DFT results

crystal	space group	case	method	remark	result
orthorhombic Ba3SiO	Imma, #74	neutral oxygen vacancy, periodic cell with 30 atoms	PBEsol	doubtful: the moment doesn't fit the electron count, so bands are partly filled on this k-mesh	net μ_spin per cell 0.889 μ_B; largest atomic spin magnetic moment 0.026 μ_B
monoclinic RbCrCl3	C2/c, #15	neutral interstitial hydrogen atom, periodic cell with 40 atoms	GAM	not the ground state	net μ_spin per cell 31 μ_B; largest atomic spin magnetic moment 3.792 μ_B
hexagonal SrTa4O11	P6322, #182	calcium dopant on a tantalum site (site 2 of 2), 1 out of 8	optB88-vdW	-	net μ_spin per cell 2.985 μ_B; largest atomic spin magnetic moment 0.400 μ_B
monoclinic TiAl2Cl8	C2/c, #15	neutral aluminum vacancy, periodic cell with 44 atoms	r²SCAN+D3(BJ)	-	net μ_spin per cell 5 μ_B; largest atomic spin magnetic moment 1.562 μ_B
orthorhombic SrCaMnSe3	Cmcm, #63	iodine dopant on a selenium site (6-fold site), 1 out of 18	PBEsol	not the ground state	net μ_spin per cell 29 μ_B; largest atomic spin magnetic moment 4.060 μ_B
cubic Ba2MgTeO6	Fm-3m, #225	tantalum dopant on a tellurium site, 1 out of 4	PBEsol	doubtful	net μ_spin per cell 0.290 μ_B; largest atomic spin magnetic moment 0.025 μ_B
trigonal Ca2MgS3	P-3m1, #164	phosphorus dopant on a sulfur site (next to 6 Ca), 1 out of 12	r2SCAN	-	net μ_spin per cell 1 μ_B
fergusonite gadolinium niobate	-	bromine dopant on an oxygen site (3-fold site), 1 out of 16	PBEsol	-	net μ_spin per cell 27 μ_B; largest atomic spin magnetic moment 6.859 μ_B
trigonal TiSnS2Se2	P3m1, #156	phosphorus dopant on a selenium site (site 3 of 4), 1 out of 16	HSE12	doubtful	net μ_spin per cell 1 μ_B; largest atomic spin magnetic moment 0.205 μ_B
orthorhombic CsNaC2	Pbcm, #57	neutral interstitial hydrogen atom, periodic cell with 32 atoms	PBEsol	doubtful	net μ_spin per cell 0.111 μ_B; largest atomic spin magnetic moment 0.006 μ_B
zinc aluminate spinel	-	phosphorus dopant on a zinc site, 1 out of 8	r²SCAN+rVV10	-	net μ_spin per cell 1 μ_B; largest atomic spin magnetic moment 0.241 μ_B
trigonal SrCuO6I	P312, #149	neutral interstitial iodine, periodic cell with 27 atoms	PBEsol	doubtful: two programs disagree under PBEsol	net μ_spin per cell 3 μ_B; largest atomic spin magnetic moment 0.606 μ_B
rhombohedral CsK2InCl6	R3, #146	selenium dopant on a chlorine site (site 1 of 2), 1 out of 18	mBJ	-	net μ_spin per cell 1 μ_B; largest atomic spin magnetic moment 0.654 μ_B
monoclinic CaZn3F8	Cm, #8	neutral interstitial fluorine, periodic cell with 36 atoms	PBEsol	doubtful: the moment doesn't fit the electron count, so bands are partly filled on this k-mesh	net μ_spin per cell 0.660 μ_B; largest atomic spin magnetic moment 0.047 μ_B
rhombohedral Ga5Al2P7	R3m, #160	neutral phosphorus vacancy (site 3 of 7), periodic cell with 42 atoms	r²SCAN+D3(BJ)-ATM	doubtful	net μ_spin per cell 1 μ_B; largest atomic spin magnetic moment 0.107 μ_B
orthorhombic H6CoN2Cl2	Imma, #74	neutral nitrogen-on-chlorine antisite defect, periodic cell with 44 atoms	WC	-	net μ_spin per cell 4 μ_B; largest atomic spin magnetic moment 0.943 μ_B